First-principles data

With DFT-r2SCAN, we obtain for La2MnPt3Si4 (space group P-4m2) a max. atomic-sphere spin moment m_s of 3.63 μ_B.